DFT results

[dielectric-dependent range-separated hybrid r2SCAN] vanadium on Zr's site in free-standing monolayer 1T-ZrSe2 (remark: a charge is only barely stable): preferred charge state when the Fermi level lies at the middle of the band gap = -1 e, most positive stable charge state = 2 e, minimum stable charge state = -2 e
[r2SCAN+rVV10] (10-10) face of AlN with all outermost Al singly NH2-terminated and all outermost N singly H-terminated, reaction N-AlMe2* + H → N-AlMe(CH2)* + H2 (hydrogen abstraction by a radical; following N-H* + AlMe3 → N-AlMe2* + CH4; the grafted Al is bonded to one N and one NH2 of the surface), 0.93 nm² supercell (remark: not checked against measurements): activation energy from the adsorbed state = 0.10 eV, TS energy relative to isolated reactants = 0.03 eV, back-reaction barrier from the surface-bound products = 0.43 eV, effective activation barrier E_eff (maximum height of any state above any preceding state, desorption included) = 0.10 eV